DFT results

Cd₂HgTe₃ (I4̄m2), (100)-oriented surface, 9.4 Å thick film
functional: DFT-PBE
valence band maximum below the vacuum level: 5.19 eV

Heusler LuAu₂In, (110)-oriented surface, 4.9 Å thick film
functional: DFT-PBEsol
work function: 3.95 eV

L12 FePd3 (Pm-3m), (111) surface, 9.0 Å film
functional: DFT-PBE
magnetic moment: 1.06 μ_B/atom

TaNbAs2P2 (Cm)
functional: DFT-PBE
average volume per atom: 17.3 Å3/atom

anatase HfO₂
functional: DFT-PBEsol
highest Γ-point phonon frequency of the simulation cell: 807.1 cm-1

CuAl₇ (P2/m)
functional: DFT (LDA)
electronic DOS in a window of about ±0.4 eV centered on the Fermi energy: 0.384 states/eV per atom

MoSi₂C₃ (P3m1), neutral copper interstitial (Cuᵢ), 24 atoms/cell
functional: optB86b-vdW
electronic DOS in a window of about ±0.4 eV centered on the Fermi energy: 0.315 states/eV per atom

SnSSe (P3m1), sheet, 4 monolayers
functional: PBE+D3(BJ)
remark: doubtful
valence band maximum below the vacuum level: 6.22 eV

HfZrO₄ (P2₁/c), (001)-oriented surface, 10.7 Å thick film
functional: DFT (LDA)
E_vac − E_CBM: 3.35 eV

Zn₂GaAl₃O₈ (R3̄m), copper-for-zinc substitution (CuZn), 1/4 substitution
functional: MACE-MPA-0 (machine-learned potential)
substitutional energy: 2.51 eV

Cs₄PBr (R3̄m), (112̄0)-oriented surface, 6.2 Å thick film
functional: DFT-PBE
calculated lowest direct bandgap: 0.153 eV

Mn₃Sn (P6₃/mmc)
functional: PW91
calculated band gap: 0.00 eV